Calculated properties

When the reaction O-ZnCl* + H2O → O-Zn(OH)* + HCl (co-reactant's ligand exchange; following O-H* + ZnCl2 → O-ZnCl* + HCl; the grafted Zn is bonded to one O and one OH of the surface) on hydroxylated w-ZnO(0001) with 5.6 bridging OH nm⁻² (lateral cell size 1.08 nm²) is calculated with r²SCAN+rVV10 (remark: includes a rearrangement of the surface; the polar slab has an unscreened field; the reference surface relaxed to a lower form; the surface rearranged as it relaxed), the ZPE correction to the pre-reaction adsorption energy is 0.09 eV.